Calculations on Mo3 Sb1 [Pm3̄n, No. 223] with r2SCAN meta-GGA yield a cell volume per atom of 17 Å^3/atom.
With r2SCAN+D3(BJ), we obtain for ordered Ga₀.₈₇₅Al₀.₁₂₅Te₀.₂₅Se₀.₇₅ [P3m1, No. 156] (at 4 GPa) a cell volume per atom of 24 Å^3/atom.
Calculations on ZnY2GeN4 [I-42m] with HSE06 hybrid DFT yield a cell volume per atom of 15 Å^3/atom.
Calculations on ordered Cd₀.₇₅Zn₀.₂₅S₀.₇₅Te₀.₂₅ [P3m1, No. 156] (+2% uniaxial strain along [11-20]) with N12 yield a cell volume per atom of 26 Å^3/atom.